Calculated properties

Calculations on dolerophanite (Cu$_{2}$O$_{5}$S) with r2SCAN+rVV10 yield a mass per unit volume of 4.25 g/cm3, a decomposition energy (negative if stable) of 22 meV atom⁻¹ and a cohesion energy of 4.32 eV/atom. In experiments on it, the density is 4.17 g/cm³ (dolerophanite).

Calculations on MnO$_{5}$V$_{3}$ (P$\bar{1}$, triclinic) with r2SCAN+U yield a magnetic moment per atom of 0.22 μB per atom.